Experimentally, CaCuO2 (P4/mmm) has an ordered moment of 0.51 μB (for Cu). CaCuO₂ [Pmmn] was studied in r²SCAN, where its largest local magnetic moment (spin contribution) equals 0.622 μB.